[DFT-PBE] hexagonal La2O3(0001) in P-3m1, 6.2 Å film: IP = 5.61 eV
[DFT (LDA)] PdNi(10-10) in P-3m1, 6.9 Å film: D(E) averaged from about 0.2 eV below to about 0.2 eV above E_F = 1.791 states/eV per atom, near-E_F spin polarization = -69.94 %, maximum site-projected spin moment = 0.814 μ_B
[DFT-PBEsol] SrSiO3 in Pm-3m, Sb substituting for Si, 1 in 8 (remark: doubtful): total magnetic moment per cell = 0.480 μ_B, maximum site-projected spin moment = 0.153 μ_B
[DFT-PBE] Ta2NbCo9(0001) in P-3m1, 12.6 Å film: D(E) averaged from about 0.2 eV below to about 0.2 eV above E_F = 1.379 states/eV per atom
[DFT-r2SCAN] Ta3NbC2 in P2/m: D(E) averaged from about 0.4 eV below to about 0.4 eV above E_F = 0.271 states/eV per atom
[DFT-r2SCAN] K2NiF6 in Fm-3m: unit-cell edge length a = 8.017 Å, D_calc = 3.234 g/cm³, mean nearest-neighbour distance = 2.019 Å, mean separation ⟨d⟩ between potassium and its 12 closest neighbors = 2.843 Å; vs measured: a = 8.124 Å (K2PtCl6 type)
[rev-vdW-DF2] MnPSe3 in C2/m, 2D sheet, 1 layer: WF = 5.03 eV
[DFT-PBE] beta-Ge3N4, C_N (site 2 of 2), 1 in 16: substitution energy E_sub = 2.40 eV
[DFT (LDA)] Bi2Te2Se in R-3m, 2D sheet, 1 layer: EA = 4.74 eV
[DFT-r2SCAN] Au2In3Sn(10-11) in R-3m, 12.0 Å film: D(E) averaged from about 0.2 eV below to about 0.2 eV above E_F = 0.363 states/eV per atom
[DFT-PBEsol] alpha-PtO2 in P-3m1, 2D sheet, 1 layer: electron effective mass m* = 1.38 m_0
[DFT (LDA)] V2Cl(001) in C222, 11.5 Å film: D(E) averaged from about 0.2 eV below to about 0.2 eV above E_F = 1.728 states/eV per atom
[DFT-r2SCAN] rhombohedral perovskite LaCoO3(11-20), 10.8 Å film (remark: doubtful: it includes the strain energy of another functional's geometry): surface energy γ = 1.49 J/m^2
[PBE+D3(BJ)] CaCdCl4 in C2/m, 2D sheet, 1 layer: mean nearest-neighbour distance = 2.679 Å, out-of-plane distance between the outermost atoms = 2.918 Å, unit-cell edge length a = 3.963 Å, b-axis length = 6.816 Å
[DFT-PBEsol] Pt4SeS7, neutral Pt vacancy (next to 6 S) in a sheet, 36-atom cell (remark: doubtful): EA = 5.93 eV
[DFT-PBE] VReSi4 in C2/m, (100) surface, 7.7 Å film: WF = 4.47 eV